When the aqueous cleavage of the Si-O bond of Si(OSiH3)3-OH (a cluster model of SiO2) by NH2O⁻ (3 further explicit waters, etchant at 1 mol/L, associative path) is calculated with PBE0-D3(BJ)/SMD//B3LYP-D4 (remark: this method missed its lab check), the Gibbs free energy of the reactant complex relative to the separated reactants at 25 °C is -29.8 kJ mol⁻¹, the Gibbs free energy of the first transition state (Si-O bond formation and H transfer) relative to the separated reactants at 25 °C is 19.5 kJ mol⁻¹, the Gibbs energy of the addition intermediate at 25 °C measured from the isolated reactants is 0.8 kJ mol⁻¹, the ΔG of TS2 vs. separated reactants (Si–O cleavage, 25 °C) is 68.9 kJ mol⁻¹ and the relative Gibbs energy of the post-reaction complex (25 °C, separated reactants as zero) is 40.4 kJ mol⁻¹.
We ran PBEsol on HSE06 geometries on Cu on Ga's site with added H (charge 0; spin moment 1 μB; 3.6 Å into the amorphous InGaZnO4 from the interface; nearest its centre are O at 1.1 Å, O at 1.8 Å and Ga at 2.0 Å) in a stack of a-SiO2/a-InGaZnO4 stack (model 2) (remark: atoms' shifts narrowly missed their lab check; one small model of the interface; a lower structure may be missing) and found that its initial-state shift in the 1s binding energy of one oxygen atom caused by the defect centered 2.7 Å away is -0.26 eV, its initial-state shift in the 1s binding energy of one oxygen atom caused by the defect centered 3.2 Å away is -0.34 eV, its initial-state shift in the 1s binding energy of one oxygen atom caused by the defect centered 3.4 Å away is 0.16 eV, its initial-state shift in the 1s binding energy of one oxygen atom caused by the defect centered 3.6 Å away is 0.17 eV, its initial-state shift in the 2p binding energy of one gallium atom caused by the defect centered 3.6 Å away is 0.20 eV and its initial-state shift in the 1s binding energy of one oxygen atom caused by the defect centered 3.7 Å away is 0.23 eV.
When the net deposition reaction 3HfF4(g) + 6N2H4(g) = Hf3N4(s) + 2N2(g) + 4NH3(g) + 12HF(g) is calculated with optB88-vdW//rev-vdW-DF2 (remark: this method missed its lab check, putting depositions too far uphill), the reaction energy (electronic) is 2.77 eV, the reaction free energy ΔG(T = 200 °C, p_i = 1 bar for each gas) is -3.33 eV, the reaction free energy ΔG(T = 300 °C, p_i = 1 bar for each gas) is -4.42 eV and the reaction free energy ΔG(T = 400 °C, p_i = 1 bar for each gas) is -5.53 eV.
When a single Mg adatom at a close-packed step of V(110) is calculated with RPBE, the step-foot site energy referenced to the terrace is -0.278 eV.
We ran r²SCAN with HSE06 band edges on manganese at an interstitial site (Mn_{i}) in B4C in #8 (remark: a lower state may be missing) and found that its highest stable charge state is 2 e and its lower limit of the stable charge states is -2 e.
When the aluminum-beryllium pair (AlB–BeB) in h-BN in #194 (at the measured lattice, charge -1, atom: Al with 4 N at 1.75 to 2.01 Å, part of the defect) is calculated with HSE06 ΔSCF on r²SCAN geometries (remark: such values missed their lab check, which had only other elements), the Al 2p core-level binding energy shift relative to substitutional Al on the B site in charge state 0 is -0.67 eV.
When a gain peak (mostly the scissor of CH2 bonded to three Mo) in the infrared difference spectrum (after less before, reacting groups only, field normal to the surface, 20 cm-1 line width) of the step Me* → CH2* + H* (earlier: Me is adsorbed alone) on clean Mo(110) (cell area 1.1 nm²) is calculated with r²SCAN+rVV10 (remark: not checked against measurements; the product may have lower forms), the increase in infrared intensity per cell (equivalent single line of the same height) is 5.9 km/mol.
When iPrOH adsorbed on aminated monoclinic HfO2(001), with 3.8 bridging NH2 and 3.8 bridging OH per nm² (adsorbed without dissociation, 0.95/nm²) is calculated with HSE06-D3//r²SCAN+rVV10 (remark: not checked against measurements; the surface is metastable, as it has a lower form), the adsorption energy E_ads (negative = exothermic) is -1.10 eV.
We ran rev-vdW-DF2//r²SCAN+rVV10 on the reaction Ga(C2H5)2* + F* + Zn(C2H5)2(g) → Ga(C2H5)3* + ZnF(C2H5)(g) at a top Ga atom (originally bonded to 6 F) on GaF3(01-12) (6-fold coordinated site) (2.01 nm² surface cell) (remark: not checked against measurements; a state may be metastable) and found that its ΔE_uptake of the ligand is -0.17 eV.
When the gas-phase dissociative ionization e⁻ + Co(acac)(CO) → Co(CO)⁺ + acac + 2 e⁻ (acac: acetylacetonato) is calculated with B2GP-PLYP-D3(BJ)//ωB97X-D3(BJ) (remark: not checked against measurements), the thermodynamic threshold (T = 0 K) is 11.59 eV.
When the reaction in which HF2⁻, accompanied by NH4⁺, splits the Si–N bond of the silicon nitride model fragment Si(NHSiH3)2(NH2)-NH2 in an aqueous medium (3 extra explicit H2O, [preassociated etchant] = 1 M, associative mechanism) is calculated with r²SCAN-D4/SMD//B3LYP-D4 (remark: this method missed its lab check; ωB97M-V's Si-N barriers are far below those from measured etch rates), the ΔG‡(25 °C, largest rise from reactants or any earlier minimum, incl. off-path) is 29.3 kJ mol⁻¹ and the base-10 logarithm of the per-bond Eyring rate in s⁻¹ at 25 °C and a pre-associated etchant concentration of 1 mol L⁻¹ is 7.7.
When interstitial Br in Ni in Fm-3m (ferromagnetic, most stable site, Br taken from HBr with release of H2) is calculated with r²SCAN on rescaled RPBE geometries (remark: not checked against measurements; the small cell strains the interstitial, raising its energy; this functional tends to overestimate metals' moments), the solution energy E_sol excluding zero-point energy is 7.41 eV and the ZPE-corrected solution energy (ZPE from RPBE) is 7.43 eV.
We ran r²SCAN on Al3Ta in #139 (D022 structure, uniaxial tension along [001] at a constant hydrostatic pressure of 8 GPa, all other stress components relaxed, stress and strain measured from the hydrostatic state) (remark: past the first instability in r2SCAN) and found that its σ_true at 32.5% tensile strain is 41.1 GPa.
When a Ga atom (bonded to 5 O; 2.58 Å from the defect) at interstitial H (charge -1; as H on metal; nearest metals Ga at 1.5 Å, Ga at 2.6 Å, Ga at 2.6 Å, Ga at 2.7 Å and Ga at 3.4 Å) in Ga2O3 with an amorphous structure is calculated with r²SCAN (remark: not checked against measurements; a learned potential made the glass; usually not the lowest form at this charge; without the cell's charged background, about 0.2 eV higher per unit of positive charge; with the core hole its sign may differ), the initial-state Ga 1s core-level shift (CLS) from the mean Ga binding energy in the defect-free film is -0.13 eV and the defect-induced initial-state shift in the Ga 1s binding energy of the same atom is 0.07 eV.
When the band of the C-C stretch of CH3 bonded to C (mixed with the C-C stretch of CH2 bonded to C and Si; one mode per cell) at the reacting site after the step O-H* + Si(nPr)Cl3 → O-Si(nPr)Cl2* + HCl on α-cristobalite SiO2(101) slab bearing 4.9 single silanols (≡Si-OH) per square nanometer of surface (cell area 1.6 nm²) is calculated with r²SCAN+rVV10 (remark: the product may have lower forms), the mean length of the bonds involved in the stretch is 1.523 Å, the longitudinal interatomic force constant (Cartesian IFC) of the bond is 18.4 eV/Å² and the relative contribution of the named vibration to the band is 68 %.
When a bilayer of HfSSe (S-Hf-Se from the bottom) in AbC BcA stacking (stacking sequence read from the bottom up, capital letters denote anions) is calculated with HSE06 on r²SCAN+rVV10 geometries (remark: not checked against measurements), the theoretical band gap E_g is 1.39 eV.
When an N atom (bonded to 2 C and Si, and to Si of the surface; one of 2 alike) of intact adsorbed SiMe2(NMe2)2 on bare β-Si3N4(0001) (coverage 0.67 per nm²) is calculated with HSE06 ΔSCF on r²SCAN+rVV10 geometries (remark: its lab check passed, but had no case like this; the surface is metastable, as it has a lower form; at best metastable, as a reacted form is lower), the N 1s BE (vs. E_vac of the adsorbate-free surface, one-point calibration to experiment) is 405.83 eV and the N 1s chemical shift referenced to the substrate's own N 1s line is 3.17 eV.
We ran ωB97X-D3(BJ) on the reactant complex of the gas-phase protolysis VOCl3 + (CH3)2NNH2 → VO(CH3N(CH3)NH)Cl2 + HCl (singlet state) and found that its separation of the hydrogen and chlorine atoms between which the reaction forms a bond is 2.39 Å and its Mayer bond order of the new H–Cl bond made by the reaction is 0.05.
When V-substituted β-Ga2O3 (C2/m, V on Ga sites, V/(V+Ga) = 4.17 at.%, 1.6×10²¹ cm⁻³) (q = 0 dopants repeated periodically, site bonded to 6 O, r2SCAN lattice constants of the undoped host, Cₛ site symmetry) is calculated with r²SCAN (remark: not checked against measurements), the mean nearest-neighbour distance of vanadium is 2.021 Å, the minimum nearest-neighbor bond length d_min of V is 1.940 Å, the maximum nearest-neighbor (NN) distance d_max of V is 2.091 Å, the off-centre displacement of vanadium is 0.02 Å, the supercell magnetic moment per dopant atom is 2 μ_B and the average first-nearest-neighbor (1NN) distance at the host site prior to substitution is 1.998 Å.
We ran PBEsol + Kubo-Greenwood on amorphous V3Si (melt-quenched, begun with parallel moments, atoms at rest) (remark: this method missed its lab check on glasses; a learned potential made the glass) and found that its ρ_res of the spin channel aligned with the starting moments alone is 310 μΩ cm and its channel-resolved ρ_0, spin antiparallel to the initial moments is 310 μΩ cm.
We ran r²SCAN molecular dynamics on one impact of a neutral 25 eV Ar atom on bare anatase TiO2(101) (normal incidence, aimed 0.1 Å from the highest Ti atom, on a line passing 1.58 Å from O at the top and 0.10 Å from Ti 0.9 Å below the top, slab at 0 K, depth measured below the host's highest atom, negative above it) (remark: one trajectory, not a mean) and found that its projectile kinetic energy at 1.2 fs is 25.02 eV, its projectile kinetic energy at 7.1 fs is 25.05 eV, its projectile kinetic energy at 13 fs is 24.88 eV, its projectile kinetic energy at 18.9 fs is 23.35 eV, its projectile kinetic energy at 26.3 fs is 11.92 eV and its projectile kinetic energy at 29 fs is 4.68 eV.
We ran PBE0-D3(BJ) on r²SCAN+rVV10 geometries on one triplet O2 molecule in amorphous-phase As2Se3 (remark: not checked against measurements; a learned potential made the glass; the search can miss sites where the gas takes an electron or reacts) and found that its dissolution energy at the most favourable site (referenced to the free gas, negative for binding, 5-cell median) is -0.09 eV.
When H3PO4-induced scission of the Si–O linkage of SiF3-OH in the aqueous phase (plus 3 explicit H2O, etchant conc. 1 M, proceeding associatively) is calculated with ωB97M-V/SMD//B3LYP-D4 (remark: this method missed its lab check; the change with temperature is unreliable; rough, as its top isn't a saddle), the Gibbs free energy barrier at 80 °C (largest rise from the reactants or any preceding minimum) is 52.8 kJ mol⁻¹, the log10(k_Eyring/s⁻¹) per bond at 80 °C with 1 mol/L etchant is 5.1, the Gibbs free energy barrier at 160 °C (largest rise from the reactants or any preceding minimum) is 68.5 kJ mol⁻¹ and the log10(k_Eyring/s⁻¹) per bond at 160 °C with 1 mol/L etchant is 4.7.
We ran rev-vdW-DF2//r²SCAN+rVV10 on the reaction C2H5* + H* → C2H6(g) (recombinative desorption) at two bonded surface atoms (In-C2H5 and As-H) on otherwise unpassivated InAs(110) surface (1.57 nm² surface cell) (remark: r2SCAN+rVV10 missed its lab check on barriers) and found that its activation energy is 1.35 eV and its reverse barrier from the adsorbed products is 2.12 eV.
We ran HSE06 on r²SCAN geometries on an In atom (bonded to 5 O; 3.84 Å from the defect) at interstitial H (charge -1; as a hydroxyl; nearest metals Zn at 2.7 Å, Ga at 2.7 Å, Ga at 2.9 Å, In at 2.9 Å and Ga at 3.2 Å) in a-InGaZnO (In:Ga:Zn = 1:3:2) (remark: such values missed their lab check, which had only other elements; a learned potential made the glass; metals trap two of the electrons, and in HSE06 such forms are almost never as stable as charge +1) and found that its ¹¹⁵In C_Q is 248 MHz.
When the reaction Ru(EtCp)2* → Ru(cyclo[C(CHCH3)CHCHCHCH])(EtCp)* + H* on Al-terminated RuAl(100) precovered with 4.3 C2H5 per nm² (surface cell area 1.61 nm²) is calculated with RPBE//rev-vdW-DF2 (remark: the reactant is unbound in this method, so this means little), the transition-state energy relative to the adsorbed reactant is 2.23 eV.
When the reaction SiHCl3* → SiCl3* + H* on Si-terminated NbSi2(10-12) precovered with 5.2 I per nm² (1.53 nm² cell) is calculated with harmonic transition-state theory on RPBE//rev-vdW-DF2 (remark: the surface itself rearranges; may be too fast, as any rise to the separated fragments isn't counted; the reactant is unbound in this method, so this means little), the decadic logarithm of the forward rate coefficient in s⁻¹ at 200 °C is -1.5, the decadic logarithm of the forward rate coefficient in s⁻¹ at 300 °C is 0.8 and the decadic logarithm of the forward rate coefficient in s⁻¹ at 400 °C is 2.5.
We ran DD-PBE0 on HSE06 geometries on the scandium-vacancy pair (ScAl–VN) in AlN (charge +2, spin 1/2, about Cs symmetry, nucleus: N with 4 Al at 1.84 to 1.93 Å, 3.55 Å from the atom with the most spin, mean of 2 alike) and found that its isotropic part of the nitrogen-14 hyperfine tensor is 5.39 MHz, its ¹⁴N anisotropic hyperfine constant b (A∥ = a + 2b) is 1.09 MHz, its C_Q(¹⁴N) is 0.62 MHz and its net spin within the atom's Voronoi cell is 0.022 electrons.
When the band of the antisymmetric deformation of CH3 bonded to Pt (mixed with the bend of CH bonded to two C and Pt; 6 modes per cell) at the reacting site after the step Pt(MeCp)Me3 → C9H15Pt* + H* (Pt(MeCp)Me3 dissociates at a C-H bond of the ring's methyl) on Ru(0001) surface with a (2×2) overlayer of O in hcp hollows at 0.25 ML coverage (cell area 1.0 nm²) is calculated with rev-vdW-DF2 (remark: not checked against measurements; the product may have lower forms), the I_IR per cell (E ⊥ surface) is 6.1 km/mol.
We ran r²SCAN+rVV10 on rescaled r²SCAN geometries on one B atom captured by the Si monovacancy in Si3Ti5 in #193 (9-fold Ti-coordinated B, relative to the defect-free host, chemical potentials of α-rhombohedral B and pure Si) (remark: not checked against measurements) and found that its solution energy E_sol excluding zero-point energy is 1.25 eV.
When wet-chemical scission of the titanium silicate model compound TiF3–OSi(OH)3 at its Ti–O linkage by HF combined with H3O⁺ in aqueous medium (1 M pre-complexed etchant, +3 explicit H2O, new metal-ligand bond forms first) is calculated with PBE0-D3(BJ)/SMD//B3LYP-D4 (remark: this method missed its lab check; includes the metal's uptake of water; the metal may hold too few waters; forms with a further bridge, which can be much lower, were left out), the relative Gibbs energy of the post-reaction complex (25 °C, separated reactants as zero) is -21.8 kJ mol⁻¹.
We ran rev-vdW-DF2 on the reaction Ti(N(CH3)2)2Cl2* + H* → Ti(N(CH3)2)Cl2* + HN(CH3)2* on Si-terminated C49-TiSi2(021) (axes a < c < b) (remark: this method puts whole depositions too far uphill) and found that its reaction energy with each species adsorbed separately is 0.16 eV.